At the rVV10 level, Co substituting for Rh in RhAs3 (Im-3) (1 in 8) shows a ΔE_sub of 0.63 eV.

At the PBEsol level, La2Mn2CGe2 (C2/m) shows a bulk modulus K of 92 GPa.

According to PBEsol+SOC, Fe substituting for Si in α-cristobalite SiO2 (P41212) (12.5% Fe) has a total magnetic moment per cell of 3.998 μB, a maximum site-projected spin moment of 3.048 μB and a maximum on-site orbital magnetic moment (absolute value) of 0.008 μB.

At the PBEsol level, MgRhZn (Pm, No. 6) shows a volume per atom of 14.4 Å³/atom.